Calculated properties

* HfGeO4 (I41/a): an optimally tuned hybrid with spin-orbit coupling calculated band gap 6.99 eV
* K<sub>2</sub>Zn<sub>6</sub>O<sub>7</sub> (Pnnm): DFT (r2SCAN) calculated band gap 1.37 eV
* chalcopyrite MgSnP<sub>2</sub>: DD-RSH-CAM with spin-orbit coupling calculated band gap 2.24 eV
* Cs2TeS2 (Cmc21): DD-RSH-CAM with spin-orbit coupling calculated band gap 2.78 eV
* CaRh<sub>2</sub>O<sub>4</sub> (Pnma): G0W0 with spin-orbit coupling calculated band gap 2.28 eV
* mayenite electride (Ca<sub>6</sub>Al<sub>7</sub>O<sub>16</sub>): hybrid DFT (HSE06) calculated band gap 0.00 eV
* AuAlS<sub>2</sub> (R-3m): hybrid DFT (HSE06) calculated band gap 2.51 eV
* Ga<sub>4</sub>P<sub>3</sub>N (Amm2): r2SCAN+rVV10 calculated band gap 0.00 eV